Computed values

| formula | symmetry | case | method | remark | result |
|---|---|---|---|---|---|
| Lu12Zr10O34(BO4)(PO4) | Cm | (011) surface | r²SCAN | - | surface energy per unit area 1.03 J m-2 |
| CuCo2O3(OH) | Pmn21 | - | r2SCAN+U | - | incompressibility 168 GPa |
| CuBe2GaTe4 | I-42m | - | HSE06+D3 | - | magnetic moment 0.00 μ_B/atom |
| orthorhombic indium gallium fluoride (InGaF4) | Cmcm, orthorhombic | - | r²SCAN | - | magnetic moment 0.00 μ_B/atom |
| Zn2SnSiN4 | Pmn21 | (010) surface, slab: large | the study of adsorption in HSE06 (starting from r2SCAN+rVV10's structures) | - | HSE06 ΔE_ads(O) 2.70 eV; HSE06 ΔE_ads(S) 0.29 eV; HSE06 adsorption energy of O relative to that of S 2.41 eV |
| monoclinic strontium lutetium niobium oxide (Sr2LuNbO6) | P21/c, monoclinic | - | r²SCAN | - | mean atomic volume 13.8 A^3/atom |
| orthorhombic magnesium titanium oxide (MgTi2O4) | Cmcm, orthorhombic | - | GGA-PBEsol | - | mean atomic volume 9.6 A^3/atom |
| Ni2P | Fm-3m | (110) surface | r²SCAN | on (110), nearest to Ni | dissociative adsorption barrier of gas-phase H2O (r2SCAN) 0.44 eV; r²SCAN barrier height ΔE‡ for dissociating adsorbed H2O 0.83 eV; H2O dissociation TS energy (r2SCAN) 0.44 eV; r2SCAN energy of H2O fragments coadsorbed on neighboring sites -0.76 eV |
| MgZnTe2 | P-4m2 | - | HSEsol | - | calculated lowest direct bandgap 2.47 eV; calculated density 4.70 g/cm^3; energy relative to the most stable decomposition products 18 meV atom⁻¹ |
| monoclinic potassium cobalt molybdenum oxide (K16CoMo7O32) | Pm, monoclinic | - | r2SCAN+U | - | calculated density 3.07 g/cm^3; energy relative to the most stable decomposition products 40 meV atom⁻¹ |
| tetragonal strontium cadmium fluoride (Sr2CdF6) | I4/mmm, tetragonal | - | r2SCAN+rVV10 | - | magnetic moment 0.00 μ_B/atom |
| triclinic HfTeO5 | P-1, triclinic | neutral point defect Va_O | r²SCAN | - | net moment change per monovacancy (ΔM_vac) 0.00 μ_B |